According to r²SCAN, cubic perovskite CsMgF3 has a mean atomic volume of 14.8 Å^3/atom.

At the r²SCAN level, ZrCuGa2 [P4/mmm] shows a mean atomic volume of 16.0 Å^3/atom.